1. In₃AgPd₄Ba₂ in #115: r2SCAN meta-GGA CIELAB lightness L* 80, a* (CIELAB colour) 3, b* 14, CIELAB chroma C* 14
2. ZnRh₂ in #8: r2SCAN meta-GGA CIELAB lightness L* 87, a* (CIELAB colour) 0.00, b* 3, CIELAB chroma C* 3